Calculated properties

Ce3Ir2B2N3 (I4/mmm) | r²SCAN | imaginary part of the interband dielectric function at 3 eV 13 | imaginary part of the interband dielectric function at 5 eV 6.4
Ag5(SeO4)F2 (Amm2) | r²SCAN | imaginary part of the interband dielectric function at 0.5 eV 0.00 | imaginary part of the interband dielectric function at 0.75 eV 0.00 | imaginary part of the interband dielectric function at 1 eV 1.5 | imaginary part of the interband dielectric function at 1.25 eV 4.0 | imaginary part of the interband dielectric function at 1.5 eV 2.0 | imaginary part of the interband dielectric function at 2 eV 0.63
AgGa2Al3 (C2/m) | r²SCAN | imaginary part of the interband dielectric function at 3 eV 11 | imaginary part of the interband dielectric function at 5 eV 1.9
NbV₂Fe₃ (P4/mmm) | r²SCAN | imaginary part of the interband dielectric function at 3 eV 23 | imaginary part of the interband dielectric function at 5 eV 9.7
Sc5ZrZn4 (P4/mmm) | r²SCAN | imaginary part of the interband dielectric function at 0.5 eV 56 | imaginary part of the interband dielectric function at 0.75 eV 20 | imaginary part of the interband dielectric function at 1 eV 21 | imaginary part of the interband dielectric function at 1.25 eV 17 | imaginary part of the interband dielectric function at 1.5 eV 16 | imaginary part of the interband dielectric function at 2 eV 16
HoSe₂ (P4/nmm) | r²SCAN | imaginary part of the interband dielectric function at 3 eV 2.0 | imaginary part of the interband dielectric function at 5 eV 12
Y₂Rh₅AgGe₂ (P4/mbm) | r²SCAN | imaginary part of the interband dielectric function at 0.5 eV 47 | imaginary part of the interband dielectric function at 0.75 eV 35 | imaginary part of the interband dielectric function at 1 eV 31 | imaginary part of the interband dielectric function at 1.25 eV 26 | imaginary part of the interband dielectric function at 1.5 eV 30 | imaginary part of the interband dielectric function at 2 eV 24
Sc₃PS₂ (Immm) | r²SCAN | imaginary part of the interband dielectric function at 3 eV 4.4 | imaginary part of the interband dielectric function at 5 eV 6.8
Sc3In3ZrSe8 (R-3m) | r2SCAN+rVV10 | imaginary part of the interband dielectric function at 0.5 eV 0.10 | imaginary part of the interband dielectric function at 0.75 eV 0.07 | imaginary part of the interband dielectric function at 1 eV 0.15 | imaginary part of the interband dielectric function at 1.25 eV 1.3 | imaginary part of the interband dielectric function at 1.5 eV 2.8 | imaginary part of the interband dielectric function at 2 eV 5.7
La₃Ni₈Ga (R3m) | r²SCAN | imaginary part of the interband dielectric function at 3 eV 18 | imaginary part of the interband dielectric function at 5 eV 9.8
La2Sc2Ga2O (I4/mmm) | r²SCAN | imaginary part of the interband dielectric function at 3 eV 11 | imaginary part of the interband dielectric function at 5 eV 8.5
NpSi (Cmcm) | r²SCAN | imaginary part of the interband dielectric function at 3 eV 14 | imaginary part of the interband dielectric function at 5 eV 10
SrRuZn₃ (Pm-3m) | r²SCAN | imaginary part of the interband dielectric function at 3 eV 4.3 | imaginary part of the interband dielectric function at 5 eV 8.2
Ca2Pd3As (R-3m) | r²SCAN | imaginary part of the interband dielectric function at 3 eV 7.2 | imaginary part of the interband dielectric function at 5 eV 5.5
LaScZnAl (F-43m) | r²SCAN | imaginary part of the interband dielectric function at 3 eV 16 | imaginary part of the interband dielectric function at 5 eV 4.4
TiVAl (P6₃/mmc) | r²SCAN | imaginary part of the interband dielectric function at 3 eV 17 | imaginary part of the interband dielectric function at 5 eV 5.8
Zr₄C₂Se (R-3m) | r²SCAN | imaginary part of the interband dielectric function at 0.5 eV 4.5 | imaginary part of the interband dielectric function at 0.75 eV 35 | imaginary part of the interband dielectric function at 1 eV 33 | imaginary part of the interband dielectric function at 1.25 eV 31 | imaginary part of the interband dielectric function at 1.5 eV 24 | imaginary part of the interband dielectric function at 2 eV 13
Ca₃GaAlSi₂ (Imm2) | r²SCAN | imaginary part of the interband dielectric function at 0.5 eV 4.7 | imaginary part of the interband dielectric function at 0.75 eV 6.3 | imaginary part of the interband dielectric function at 1 eV 12 | imaginary part of the interband dielectric function at 1.25 eV 11 | imaginary part of the interband dielectric function at 1.5 eV 8.1 | imaginary part of the interband dielectric function at 2 eV 15
In2Se (Cmcm) | r2SCAN+rVV10 | imaginary part of the interband dielectric function at 3 eV 19 | imaginary part of the interband dielectric function at 5 eV 5.2
Ta8W (I4/mmm) | r²SCAN | imaginary part of the interband dielectric function at 0.5 eV 90 | imaginary part of the interband dielectric function at 0.75 eV 28 | imaginary part of the interband dielectric function at 1 eV 13 | imaginary part of the interband dielectric function at 1.25 eV 8.3 | imaginary part of the interband dielectric function at 1.5 eV 8.0 | imaginary part of the interband dielectric function at 2 eV 9.3
La₄BiTe₂S (P2/m) | r2SCAN+rVV10 | imaginary part of the interband dielectric function at 0.5 eV 36 | imaginary part of the interband dielectric function at 0.75 eV 25 | imaginary part of the interband dielectric function at 1 eV 12 | imaginary part of the interband dielectric function at 1.25 eV 5.8 | imaginary part of the interband dielectric function at 1.5 eV 3.7 | imaginary part of the interband dielectric function at 2 eV 4.3
Sc₅InAl₄ (P4/mmm) | r²SCAN | imaginary part of the interband dielectric function at 3 eV 13 | imaginary part of the interband dielectric function at 5 eV 6.5
YMg₁₁Pd (C2/m) | r²SCAN | imaginary part of the interband dielectric function at 0.5 eV 114 | imaginary part of the interband dielectric function at 0.75 eV 66 | imaginary part of the interband dielectric function at 1 eV 37 | imaginary part of the interband dielectric function at 1.25 eV 27 | imaginary part of the interband dielectric function at 1.5 eV 26 | imaginary part of the interband dielectric function at 2 eV 20
BaCa₂IrO₅ (Immm) | r²SCAN | imaginary part of the interband dielectric function at 3 eV 0.79 | imaginary part of the interband dielectric function at 5 eV 1.4